DFT results

CO2 in P42/mnm (at 4 GPa) was studied in PBEsol+D3, where its lowest optical phonon at the zone centre (negative if imaginary) equals 143.3 cm⁻¹.

GdNi2B2C in I4/mmm was studied in DFT-HSE06, where its lowest optical phonon at the zone centre (negative if imaginary) equals 110.5 cm⁻¹.

Within rVV10, ordered HfS1.25Te0.75 in P3m1 is found to have a lowest optical phonon at the zone centre (negative if imaginary) of 12.19 cm⁻¹.

Within DFT-PBEsol, Cd2Zr3O8 in C2/m (-0.8% axial strain in the [001] direction) is found to have a lowest optical phonon at the zone centre (negative if imaginary) of 87.57 cm⁻¹, a mean electronic relative permittivity of 4.563 and a long-wavelength refractive index (mean over directions) of 2.136.

La2CoSn in R3m was studied in DFT-PBEsol, where its lowest optical phonon at the zone centre (negative if imaginary) equals 80.65 cm⁻¹.

NaCl-type ScS (-1.5% axial strain in the [001] direction) was studied in rev-vdW-DF2, where its lowest optical phonon at the zone centre (negative if imaginary) equals 314.8 cm⁻¹.

Within DFT-HSE06, YPdCdGe2 in I-4m2 is found to have a lowest optical phonon at the zone centre (negative if imaginary) of 73.70 cm⁻¹.

Cu3In2ScO6 in C2/m was studied in PET-OMat-S (machine-learned potential), where its lowest optical phonon at the zone centre (negative if imaginary) equals 63.42 cm⁻¹, its mean lattice thermal conductivity at 300 K equals 11.38 W/(m K) and its mean lattice thermal conductivity at 300 K with a single isotope of each element equals 11.52 W/(m K).

Within DFT-HSE06, Nb2Ru in P-3m1 (pressure: 2 GPa) is found to have a lowest optical phonon at the zone centre (negative if imaginary) of 186.3 cm⁻¹.

Within PET-OMAD-S+D3(BJ) (machine-learned potential), Zn5Se4Te in I-4m2 (+2% biaxial strain in the (100) plane) is found to have a lowest optical phonon at the zone centre (negative if imaginary) of 44.61 cm⁻¹.

Within DFT-HSE06, Te in P3121 (-0.5% axial strain in the [0001] direction) is found to have a lowest optical phonon at the zone centre (negative if imaginary) of 82.81 cm⁻¹.

tetragonal AgInS2 (-1% axial strain in the [100] direction) was studied in DFT-r2SCAN, where its lowest optical phonon at the zone centre (negative if imaginary) equals 30.89 cm⁻¹.